First-principles data

Within DFT-r2SCAN, TaNbCu3Al3 (P4mm) is found to have an E_form of -0.07 eV/atom. RbBaP (P6₃/mmc, #194) was studied in DFT-r2SCAN, where its average volume per atom equals 32.8 Å3/atom. Within DFT-r2SCAN, AlB₂N₃ (I4̄m2, #119) (+1.5% biaxial strain in the (110) plane) is found to have a lattice parameter a of 2.718 Å, a c lattice constant of 12.07 Å, a theoretical density of 3.376 g cm⁻³, a nearest-neighbor distance averaged over all atoms of 1.659 Å, a shortest N nearest-neighbour distance of 1.623 Å and a maximum first-shell bond length around nitrogen of 1.630 Å. NbW3VC5 (P3m1) was studied in DFT-PBEsol (remark: without LO-TO splitting), where its highest-frequency Γ mode without LO–TO splitting equals 742 1/cm. ZnCdAt4 (P2221) was studied in DFT-HSE06, where its lattice parameter a equals 6.789 Å, its b-axis length equals 12.15 Å, its c lattice constant equals 6.749 Å, its theoretical density equals 6.071 g cm⁻³, its nearest-neighbor distance averaged over all atoms equals 2.789 Å and its shortest Cd nearest-neighbour distance equals 2.901 Å. Within HISS, TaW₄ (I4/m, #87) is found to have an average DOS within approximately ±0.2 eV of the Fermi level of 0.272 states/eV per atom. Ga2Sb (P63/mmc) (-1.2% uniaxial strain along [0001]) was studied in DFT-r2SCAN (remark: without LO-TO splitting), where its highest-frequency Γ mode without LO–TO splitting equals 125 1/cm. LiBa2AgAs2 (P-6m2) was studied in vdW-DF-cx, where its E_form equals -1.00 eV/atom. Within r2SCAN-L, quaternary Heusler VFeCoSi is found to have a calculated band gap of 0.00 eV. Within DFT-r2SCAN, TiRhAs (F4̄3m, #216) (+2% uniaxial strain along [111]) is found to have a total energy per atom referenced to zero strain of 3.908 meV/atom and a uniaxial stress (tension positive) of 3.864 GPa. SrRhGe₃ (I4mm, #107) (at 10 GPa) was studied in vdW-DF2, where its average volume per atom equals 20.2 Å3/atom. SiGe4C (Cm) was studied in SevenNet-l3i5 (machine-learned potential) (remark: doubtful: it relaxed to a cell whose proportions differ from the given one's by over 8%), where its longitudinal wave velocity of the polycrystalline aggregate equals 4.548 km s⁻¹, its polycrystalline transverse sound velocity equals 2.253 km s⁻¹ and its elastic Debye temperature θ_D equals 284.1 K.